Simulation summary

crystal & symmetry & case & theory & remark & result \\
\hline
bare Mo(110) slab & - & reaction Mo(NtBu)2(NMe2)2 → Mo(NtBu)(NMe2)2* + NtBu* (Mo(NtBu)2(NMe2)2 = bis(tert-butylimido)bis(dimethylamido)molybdenum) at a full inhibitor layer of 3-hexyne (bound by hexyne → C6H9* + ½ H2; 3.3 per nm²), in-plane cell area 1.54 nm², pressure of the gas 10 Pa & transition-state theory on r²SCAN+rVV10 & not checked against measurements; from a constrained structure, not a true saddle; its electronic state is in doubt; the final products' energy is unknown; with estimated vibrations & log10 of the net rate per site in s⁻¹, ignoring competing reactions (150 °C) -70.1; log10 of the net rate per site in s⁻¹, ignoring competing reactions (250 °C) -57.9; log10 of the net rate per site in s⁻¹, ignoring competing reactions (350 °C) -49.6 \\
amorphous SiO$_2$ with 4.1 OH/nm² & - & reaction O-[C3H9Si]* + MoCl5 → O-MoCl4* + [C3H9Si]Cl at a full inhibitor layer of (dimethylamino)trimethylsilane (bound by SiMe3(NMe2) + H* → SiC3H9* + C2H7N; 2.8 per nm²), less one molecule per cell,, A = 1.45 nm² per cell & optB88-vdW//r²SCAN+rVV10 & not checked against measurements; one patch of a glass that a learned potential made; the slab has a lower form & reaction energy (from the separated reactants to the adsorbed products) -0.42 eV; reaction energy (from the separated reactants to the separated products) 0.08 eV \\
clean strained-Si (001) surface (2×1, +3.0% in-plane strain) & - & reaction Si2H6(g) → SiH3* + SiH3* (dissociative adsorption; the two halves go to facing atoms of two dimer rows) at whichever two nearby dimer atoms give the lowest path (bare Si and bare Si), A = 2.51 nm² per surface cell & transition-state theory on r²SCAN+rVV10 & this method missed its lab check on barriers; a bare dimer is flat rather than buckled in some state; a barrierless path may exist; a spin crossing wasn't calculated; on this stretched face a flat dimer may be lower & log10 of the rate constant of crossing the barrier in s⁻¹ (from the adsorbed state, 800 °C) 10.5; log10 of the rate constant of crossing the barrier in s⁻¹ (from the adsorbed state, 1000 °C) 10.9 \\
interstitial O in amorphous InGaZnO4 of low density (5.24 g/cm³) & - & at a site where it rests at charge 0 as a peroxide ion, with O bonded to Ga at 1.89 Å, Zn at 2.11 Å, and O bonded to Ga at 1.93 Å, Zn at 2.18 Å & HSE06 (relaxed in HSE06) & a learned potential made the glass; not checked against measurements, and a related check on crystals missed; one site in one model & transition level above valence band (0/-2) 1.41 eV \\
rutile TiO2 with 2 Y for Ti and 2 F for O in 8 formula units & - & lowest arrangement found, stress-free, space group P1, the ideal rutile cell's axes a ≤ b, single domain at 0 K and fixed strain & r²SCAN+rVV10 with PBEsol's Born charges and ε∞ & this method missed its lab check; the rutile cell is partly reconstructed; undoped rutile TiO2 comes out much too soft & permittivity between fields of ±1 MV/cm (along c) 63.6; polarization induced by 1 MV/cm (along c, in the stiffer sense) 5.52 μC/cm²; energy density stored at 1 MV/cm (along c, in the stiffer sense) 2.76 J/cm³; polarization induced by 1 MV/cm (along c, in the softer sense) 5.57 μC/cm²; energy density stored at 1 MV/cm (along c, in the softer sense) 2.78 J/cm³ \\
bare W(110) & - & surface W atom (bonded to 10 W, and to C and O of the adsorbate; 0.2 Å above the adsorbate-free surface's top heavy atom; one of 2 alike) beside reacted acetic acid (split into C2H4O (on W) and O (on W)), coverage 0.88 per nm² & PBEsol ΔSCF on r²SCAN+rVV10 geometries & its lab check passed, but had no case like this; other products may be lower & core-level W 4f7/2 binding energy (from the Fermi level, calibrated to one measured line) 31.40 eV; core-level W 4f7/2 binding-energy shift (relative to the substrate's own line) 0.01 eV \\
the reaction SiHI* → SiH* + I* on Si-terminated NbSi2(10-12) & - & - & RPBE//rev-vdW-DF2 & not checked against measurements & reaction energy (each species adsorbed separately) -0.61 eV \\
single Pd atom on freestanding 1H-MoSe$_2$ monolayer with one Se vacancy in the top Se layer & - & landing site for approach from below & r²SCAN+rVV10 & - & Bader charge of Pd 0.08 e; Hirshfeld moment of Pd 0.00 μB; net spin moment 0 μB; shortest Pd-Se distance 2.41 Å; shortest Pd-Mo distance 2.86 Å \\
anatase TiO2 & I41/amd & interstitial Cl, in the lowest form on its migration path & PBEsol & a rival form or path lies close; not checked against measurements & lowest principal value of the elastic dipole (positive if it expands the crystal) (charge +1, Fermi level at the valence band top) 10.5 eV; middle principal value of the elastic dipole (positive if it expands the crystal) (charge +1, Fermi level at the valence band top) 12.8 eV; highest principal value of the elastic dipole (positive if it expands the crystal) (charge +1, Fermi level at the valence band top) 23.2 eV \\
wurtzite gallium nitride & P6$_3$mc & interstitial Pt ($\mathrm{Pt_{i}}$) & DD-RSH-CAM & a lower state may be missing; spin-orbit coupling matters here, and is left out; less sure for a partly filled d or f shell; this method missed its lab check & transition level above valence band (+4/+2) 0.48 eV; transition level below conduction band (+4/+2) 3.16 eV; transition level above valence band (+2/+1) 0.92 eV; transition level below conduction band (+2/+1) 2.71 eV; transition level above valence band (+1/0) 1.68 eV; transition level below conduction band (+1/0) 1.96 eV \\
ruthenium & P6$_3$/mmc & uniaxial tension along [0001] superimposed on a constant hydrostatic tensile stress of 2 GPa, other stress components relaxed, stress and strain relative to the hydrostatic state & PBEsol & past the first instability in r2SCAN & true tensile stress (at 7.5% tensile strain) 36.1 GPa; true tensile stress (at 10% tensile strain) 44.1 GPa; true tensile stress (at 12.5% tensile strain) 49.9 GPa; true tensile stress (at 15% tensile strain) 52.8 GPa; true tensile stress (at 17.5% tensile strain) 53.4 GPa; true tensile stress (at 20% tensile strain) 52.9 GPa \\
β-silicon nitride & - & N on the Si site ($\mathrm{N_{Si}}$), overall spin moment 0 μB when the defect charge is -3, 1 μB when it is -4, metastable arrangement when it is -3 & HSE06 & a lower electronic state was found; one charge is never the lowest (negative U); the same atoms are lower as another defect; an unsure charge correction; one vibration describes it poorly; such values missed their lab check & Huang Rhys factor (charge -3, from the geometry of charge -4) 21; effective phonon energy (charge -3, along the -3/-4 configuration coordinate) 60 meV; effective phonon energy (charge -4, along the -3/-4 configuration coordinate) 54 meV; emission width at 0 K (hole capture at charge -4) 0.48 eV \\
one scandium atom on an unsupported 1H-NbS$_2$ monolayer with a pair of sulfur vacancies stacked directly above one another in the two faces & - & - & r²SCAN+rVV10 on rev-vdW-DF2 geometries & this method missed its lab check; noisy, as this method makes the sheet falsely magnetic & energy relative to the free atom (at the transition state for passing through) -4.44 eV; energy relative to an adatom on the pristine sheet (at the transition state for passing through) 2.25 eV \\
copper & Fm$\bar{3}$m & Cd substituting for Cu at the unstable stacking fault for 1/2[1$\bar{1}$0] slip on (110) & PBEsol on r²SCAN geometries & not checked against measurements & segregation energy (on the site nearest the fault plane, negative if bound) -0.122 eV \\
a 5-atom Mn cluster on bare monoclinic HfO2(-111) & - & unreacted with the surface & r²SCAN+rVV10 & this method missed its lab check; its magnetic state differs between methods & energy of the heaped or upright form less the flat-lying form 0.04 eV \\
gas-phase dissociative ionization e⁻ + In(allyl)Me → InMe⁺ + allyl + 2 e⁻ & - & - & PBE0-D3(BJ)//ωB97X-D3(BJ) & not checked against measurements & thermochemical threshold energy at 0 K 7.83 eV \\